DFT results

With r2SCAN with HSE06 band edges, we obtain for a Sb_i center in Ca2Sb2O7 (Imma) (remark: further charges may be stable) a (5+/3+) thermodynamic transition level above the valence band edge of 1.12 eV, a (5+/3+) thermodynamic transition level below the conduction band edge of 2.67 eV, a (3+/2+) thermodynamic transition level above the valence band edge of 2.78 eV, a (3+/2+) thermodynamic transition level below the conduction band edge of 1.00 eV, a (2+/+) thermodynamic transition level above the valence band edge of 3.39 eV and a (2+/+) thermodynamic transition level below the conduction band edge of 0.39 eV.

Calculations on a V_Ga center in WZ GaAs (in the growth that favours it most) with r2SCAN with HSE06 band edges (remark: further charges may be stable) yield a defect formation energy at mid-gap of 2.16 eV.

Calculations on Cl on O's site in Bi6HfO8(PO4)2 (C2) (site 4c at 0.14 0.46 0.41) with HSE06 yield a (+/−) thermodynamic transition level above the valence band edge of 3.52 eV and a (+/−) thermodynamic transition level below the conduction band edge of 0.60 eV.

With r2SCAN with HSE06 band edges, we obtain for N on O's site in ZnSeO3 (Pnma) (site 8d at 0.19 0.08 0.37) an emission FWHM at 300 K for electron capture in charge state 0 of 0.64 eV.

With r2SCAN, we obtain for CaFe2O4-type BaGd2O4 a computed band gap Eg of 3.64 eV.

Calculations on an O_i center in RbDyO2 (R-3m) with r2SCAN with HSE06 band edges (remark: further charges may be stable; 4f levels left out) yield a (+/0) thermodynamic transition level above the valence band edge of 0.91 eV, a (+/0) thermodynamic transition level below the conduction band edge of 4.17 eV, a (0/2−) thermodynamic transition level above the valence band edge of 3.17 eV and a (0/2−) thermodynamic transition level below the conduction band edge of 1.90 eV.

With HSE06, we obtain for the BaO3 (0 1 0) surface (Aea2) (O-terminated, with BaO beneath, from the bulk band edges) a CBM depth below vacuum of 1.23 eV.

With HSE06, we obtain for a Cu_In center in CuInW2O8 (C2/c) (remark: further charges may be stable) a (−/2−) thermodynamic transition level above the valence band edge of 0.90 eV and a (−/2−) thermodynamic transition level below the conduction band edge of 0.78 eV.

Calculations on the CuCdVO4 (1 1 1) surface (Cmcm) (terminated by half a layer of Cd, with O beneath) with r2SCAN yield a specific surface energy of 0.71 J/m².

With r2SCAN+rVV10, we obtain for LaSbO3 (P2_1/m) an exfoliation energy of 45.3 meV Å⁻², an E_exf per atom of 104 meV per atom and an E_exf (unrelaxed layer) of 54.9 meV Å⁻².

Calculations on a Cl_O center in BaSr2GaO4F (I4/mcm) with DD-RSH-CAM (remark: further charges may be stable) yield a (+/−) thermodynamic transition level above the valence band edge of 6.30 eV and a (+/−) thermodynamic transition level below the conduction band edge of 1.13 eV.

Calculations on a K_Ba center in BaAl4S7 (Pmn2_1) with DD-RSH-CAM (remark: further charges may be stable) yield a (3+/−) thermodynamic transition level above the valence band edge of 0.94 eV and a (3+/−) thermodynamic transition level below the conduction band edge of 3.98 eV.

With r2SCAN with HSE06 band edges, we obtain for a C_P center in Cd2SnSiP4 (I-4) (remark: further charges may be stable) a (0/−) thermodynamic transition level above the valence band edge of 0.15 eV and a (0/−) thermodynamic transition level below the conduction band edge of 1.80 eV.

Calculations on the (011) surface of ScGa2 (Imma) (ending in ScGa over Ga) with r2SCAN yield a specific surface energy of 1.24 J/m².

Calculations on the alpha-MnC2O4·2H2O (2 0 -1) surface (terminated by 2 H, with O and MnC2O4 beneath) with r2SCAN+U+rVV10 yield a tensile surface stress τ averaged over in-plane directions of 0.4 N/m.

Calculations on Al on Ti's site in Ga4TiO8 (C2/m) with r2SCAN with HSE06 band edges (remark: further charges may be stable) yield an emission FWHM at 300 K for electron capture in charge state 0 of 0.68 eV.

Calculations on an Al_Mg center in hexagonal perovskite Ba3MgSb2O9 (in the growth that favours it most) with r2SCAN with HSE06 band edges yield a defect formation energy at the valence band maximum (q = +1) of -2.54 eV and a defect formation energy at the valence band maximum (q = -1) of 5.74 eV.

Calculations on the Ca4HfN4 (0 1 -1) surface (P-1) (Ca-terminated, with N beneath) with r2SCAN yield a perpendicular relaxation of the outermost calcium atoms away from the slab's central plane of -0.02 Å.

Calculations on an In_Cd center in ordered Mg0.5Cd0.5Te (P3m1) (in the growth that favours it most) with r2SCAN+rVV10 with HSE06 band edges yield a defect formation energy at the valence band maximum (q = +1) of -0.96 eV and a defect formation energy at the valence band maximum (q = -1) of 2.88 eV.

Calculations on the Ca_Ga-Si_Ga associate in wurtzite GaN with r2SCAN yield an E_bind for Ca_Ga⁰ + Si_Ga⁺ → (Ca_Ga-Si_Ga)⁺ (positive = bound) of 0.37 eV and an E_bind for Ca_Ga⁻ + Si_Ga⁺ → (Ca_Ga-Si_Ga)⁰ (positive = bound) of 0.65 eV.

Calculations on the In_Ga-N_O associate in beta-Ga2O3 (C2/m) with HSE06 (remark: In_Ga–N_O(+5) can rearrange into a lower defect; the host may rearrange around In_Ga–N_O(+5); In_Ga–N_O(+5) may not be converged) yield an E_bind for In_Ga⁰ + N_O⁴⁺ + h⁺ → (In_Ga-N_O)⁵⁺ (positive = bound) of -1.51 eV.

With HSE06, we obtain for a Te_Hg center in HgBeTe2 (I-42d) a (−/2−) thermodynamic transition level above the valence band edge of 1.47 eV and a (−/2−) thermodynamic transition level below the conduction band edge of 0.44 eV.

Calculations on Cd2TeSe (I-42d) with r2SCAN+rVV10 yield a formation energy per atom of -0.61 eV/atom.

Calculations on a neutral V_B center in FeCo10B3 (Fm-3m) (B-rich) with r2SCAN yield an energy of formation with atoms fixed at their unrelaxed positions of 1.75 eV and a change in net magnetisation of 1.6 Bohr magnetons.

With HSE06, we obtain for a random solid solution of Ba0.75Ca0.25WO4 (I4_1/a) a computed electronic band gap Eg with SOC included of 6.12 eV and a computed Eg bowing factor of 0.22 eV.

With r2SCAN, we obtain for scandium dissolved at low concentration in VNiP (Pnma) (remark: it replaces V; with a chemical potential of -1.41 eV for the replaced atom) an enthalpy of solution from the pure element of -2.30 eV.

With r2SCAN, we obtain for the skutterudite CeRu4P12 (1 1 0) surface (terminated by half a layer of P, with P beneath and, on the other side, terminated by half a layer of P, with Ru2P2 beneath) an average surface energy of 1.71 J/m² and a half the trace of the mean surface stress tensor (tensile positive) of -0.4 N/m.

With r2SCAN+rVV10 with HSE06 band edges, we obtain for a Ga_Y center in Ba2YGaTe5 (Cmc2_1) (in the growth that favours it most) a defect formation energy at the valence band maximum (q = +2) of 1.07 eV, a defect formation energy at the valence band maximum (q = +1) of 1.26 eV, a defect formation energy at the valence band maximum (q = 0) of 0.85 eV, a defect formation energy at the valence band maximum (q = -1) of 2.07 eV and a defect formation energy at the valence band maximum (q = -2) of 3.29 eV.

With r2SCAN+rVV10, we obtain for the (10-11) surface of Sc2SbTe (P63/mmc) (ending in half a plane of Sb over Te) a specific surface energy of 1.05 J/m².

With r2SCAN with HSE06 band edges, we obtain for a Li_Mg center in clinoenstatite-type MgGeO3 (site 4e at 0 0.73 0.25, in the growth that favours it most) (remark: further charges may be stable) a defect formation energy at mid-gap of 0.84 eV.

With HSE06, we obtain for a Ca_Zr center in gittinsite (CaZrSi2O7) a (−/2−) thermodynamic transition level above the valence band edge of 1.52 eV and a (−/2−) thermodynamic transition level below the conduction band edge of 5.07 eV.

Calculations on the LaAsS3 (1 0 0) surface (Pna2_1) (terminated by S (out of AsS), with As (out of AsS), La, S, S, S, S, La, AsS, AsS and La beneath) with r2SCAN yield a tensile surface stress τ averaged over in-plane directions of 0.7 N/m.